{"formula": "TiNbC2", "sg": "#160", "xc": "hybrid DFT (HSE06)", "bulk elastic modulus [GPa]": 284}
{"formula": "Ca3InN", "sg": "#221", "xc": "SevenNet-l3i5 (machine-learned potential)", "bulk elastic modulus [GPa]": 52}
{"formula": "Sr3Co2O6", "sg": "#139", "xc": "PET-OMat-S (machine-learned potential)", "bulk elastic modulus [GPa]": 83}
{"formula": "TaNb2C3", "sg": "#129", "xc": "DFT-PBEsol", "bulk elastic modulus [GPa]": 328}
{"formula": "In3Al2P2As3", "sg": "#160", "xc": "PET-OMat-S+D3(BJ) (machine-learned potential)", "bulk elastic modulus [GPa]": 65}
{"formula": "Ti2TaPd", "sg": "P4/mmm", "xc": "DFT-PBEsol", "bulk elastic modulus [GPa]": 166}
{"formula": "Al4BAs3Sb2", "sg": "R3m", "xc": "DFT-PBEsol", "bulk elastic modulus [GPa]": 66}
{"formula": "CuSiS3", "sg": "#12", "xc": "rVV10", "bulk elastic modulus [GPa]": 29}
{"formula": "BaPdSn", "sg": "P63/mmc", "xc": "DFT-PBEsol", "bulk elastic modulus [GPa]": 51}
{"formula": "InGaSe2", "sg": "P21/m", "xc": "HISS", "bulk elastic modulus [GPa]": 14}
{"formula": "Sr10MgCd", "sg": "#139", "xc": "MACE-MPA-0 (machine-learned potential)", "bulk elastic modulus [GPa]": 14}
{"formula": "BeZn2SeTe2", "sg": "#156", "xc": "DFT-PBEsol", "bulk elastic modulus [GPa]": 58}
{"formula": "Zr6PtSi2", "sg": "#189", "xc": "PET-MAD-S 1.6 (machine-learned potential)", "bulk elastic modulus [GPa]": 114}
{"formula": "BaIn2", "sg": "P63/mmc", "xc": "hybrid DFT (HSE06)", "bulk elastic modulus [GPa]": 33}
{"formula": "HfMoS3Te", "sg": "P3m1", "xc": "rVV10", "bulk elastic modulus [GPa]": 42}
{"formula": "Rb4AuICl2", "sg": "#10", "xc": "MACE-MPA-0 (machine-learned potential)", "bulk elastic modulus [GPa]": 13}
{"formula": "Y3PdMg2", "sg": "P4/mmm", "xc": "DFT-PBEsol", "bulk elastic modulus [GPa]": 55}
{"formula": "Cs4AuCl3", "sg": "#221", "xc": "DFT-PBEsol", "bulk elastic modulus [GPa]": 14}
{"formula": "VFeBi", "sg": "#194", "xc": "DFT-PBEsol", "bulk elastic modulus [GPa]": 140}
{"formula": "KNa2P", "sg": "#225", "xc": "PBEsol+D3(BJ)", "bulk elastic modulus [GPa]": 28}
{"formula": "Nb3IrPd2", "sg": "#123", "xc": "PET-OMat-S (machine-learned potential)", "bulk elastic modulus [GPa]": 196}
{"formula": "CdZn5S4Se2", "sg": "#156", "xc": "DFT-PBEsol", "bulk elastic modulus [GPa]": 70}
{"formula": "Zr2Sn3S7Se3", "sg": "#156", "xc": "rVV10", "bulk elastic modulus [GPa]": 37}
{"formula": "Sr2RhAg", "sg": "P4/mmm", "xc": "DFT-PBEsol", "bulk elastic modulus [GPa]": 44}